Simulation summary

[r2SCAN+rVV10] amorphous Ta2O5 bearing 4.7 OH groups per square nanometer, surface O atom (bonded to 2 Ta, and to Al of the adsorbate; 1.9 Å below the adsorbate-free surface's top heavy atom) beside the adsorbed product of the step O-H* + AlCl3 → O-AlCl2* + HCl, surface concentration Γ = 0.79 nm⁻² (remark: one small patch, and a learned potential made the glass; the surface is metastable, as it has a lower form; the product may have lower forms): smallest bond length d(O–Ta) = 2.01 Å, d_max(O–Ta) = 2.02 Å, d(O–Al_ads) = 1.90 Å